Simulation summary

When a neutral C interstitial defect in FePt₁₄Ta [P4/mmm, #123] (supercell size: 32 atoms, reference: pure elements) is calculated with r2SCAN (remark: doubtful), the formation energy E_f is 1.71 eV.
We ran PET-MAD-S 1.6 (machine-learned potential) on TaV5W4 [P4/mmm] and found that its minimum optical phonon frequency ω_min at the Γ point (imaginary modes negative) is 48.51 1/cm.
We ran r2SCAN on a neutral vacancy on the In sublattice (site 3 of 4) in AsGa₂In₄Sb₅ [P3m1, #156] (36-atom host supercell) and found that its theoretical HOMO-LUMO gap is 0.000 eV.
When Ga substituting for Mg in MgAg2Zn [Fm-3m] (1 in 8) is calculated with r2SCAN, the density of states N(E) averaged over approximately EF ± 0.4 eV is 0.252 states/eV per atom.
We ran HSE12 on the (10-10) surface of MgAu4CuAl2 [R-3m] (3.9 Å film) (remark: doubtful: it includes the strain energy of another functional's geometry) and found that its γ_surf is 1.05 J/m2.
When the (11-20) surface of YHfPt4Ga2 [P-6m2] (6.4 Å film) is calculated with r2SCAN, the average nearest-neighbor distance is 2.619 Å, the z_max − z_min of the slab's atomic positions is 4.403 Å and the shortest interatomic distance is 2.534 Å.
When a neutral vacancy on the Hg sublattice in ordered Mg₀.₇₅Hg₀.₂₅S [Cmmm, #65] (32-atom host supercell) is calculated with PBEsol (remark: doubtful: the moment doesn't fit the electron count, so bands are partly filled on this k-mesh), the total spin magnetic moment of the cell is 0.631 μB and the largest single-site spin moment (m_max) is 0.063 μB.
We ran r2SCAN on a neutral vacancy on the Te sublattice (site 1 of 4) in ordered Mg₀.₂₅Zn₀.₇₅S₀.₅Te₀.₅ [P3m1, #156] (48-atom host supercell) and found that its mean outward NN displacement Δr around the defect is -0.457 Å and its largest atomic shift in the host crystal is 0.617 Å.
We ran WC on V2Mn3Al [P4/mmm] (remark: doubtful: it includes the strain energy of another functional's geometry) and found that its ΔEf is -0.17 eV per atom.
When PbSSnTe(010) surface [P2₁/m, #11] (4.3 Å thick film) is calculated with r2SCAN, the EA is 3.39 eV.
When the (10-10) surface of MgCdZnSe3 [P63mc] (3.6 Å film) is calculated with LDA (remark: doubtful: it includes the strain energy of another functional's geometry), the γ_surf is 0.44 J/m2.
When Cu₂HfS₂Se [C2/m, #12] is calculated with PBEsol, the ΔEf is -0.85 eV per atom.
When Ag₂Ba₂Se₅Th(010) surface [C2/m, #12] (6.5 Å thick film) is calculated with r2SCAN+SOC (remark: doubtful: it includes the strain energy of another functional's geometry), the γ_surf is 0.75 J/m2.
When B₂Ir₃(010) surface [Fdd2, #43] (9.0 Å thick film) is calculated with LDA (remark: doubtful: it includes the strain energy of another functional's geometry), the γ_surf is 3.15 J/m2.
When HfZrPtAu [P4mm] is calculated with HSE06, the V/N is 19.1 Å³ per atom.
We ran PBEsol+SOC on MnNi₅(010) surface [Cmmm, #65] (5.2 Å thick film) and found that its density of states N(E) averaged over approximately EF ± 0.2 eV is 1.483 states/eV per atom, its largest single-site spin moment (m_max) is 2.691 μB and its maximum absolute m_orb over all atomic sites is 0.044 μB.
We ran r2SCAN on NiRh₄ [R-3m, #166] and found that its bulk modulus is 262 GPa.
We ran HISS on Re on the Mo site in wolframite-type MoNiO₄ [P2/c, #13] (1 of 4 replaced) (remark: not the ground state) and found that its theoretical HOMO-LUMO gap is 2.091 eV, its total spin magnetic moment of the cell is 7 μB and its largest single-site spin moment (m_max) is 1.772 μB.
When ordered CdS₀.₂₅Se₀.₅Te₀.₂₅ [Amm2, #38] is calculated with r2SCANh, the theoretical largest eigenvalue gap in the neighborhood of the Fermi level is 1.135 eV and the theoretical HOMO-LUMO gap is 1.135 eV.
We ran r2SCAN+rVV10 on the (11-20) surface of YTlSeTe [P-6m2] (10.5 Å film) and found that its EA is 3.01 eV.
We ran OFR2 on neutral antisite Sb on the Pd sublattice in O₈Pd₃Sb [R-3m, #166] (24-atom host supercell) and found that its density of states N(E) averaged over approximately EF ± 0.4 eV is 0.449 states/eV per atom.
When AlCo₂Ni [P4/mmm, #123] is calculated with PBEsol, the density of states N(E) averaged over approximately EF ± 0.4 eV is 1.181 states/eV per atom, the degree of spin polarisation around EF is -61.70 % and the largest single-site spin moment (m_max) is 1.337 μB.
We ran PBEsol on Be₃STe₃Zn [R3m, #160] and found that its density is 4.942 g cm⁻³, its average nearest-neighbor distance is 2.296 Å, its unit cell dimension a is 7.830 Å, its cell length c is 9.631 Å, its average distance d_avg from Te to the 4 nearest atoms is 2.466 Å and its average distance d_avg from S to the 4 nearest atoms is 2.228 Å.
When Ag₂CaLi₂P₂(10-11) surface [R-3m, #166] (10.9 Å thick film) is calculated with AM05, the EA is 2.88 eV.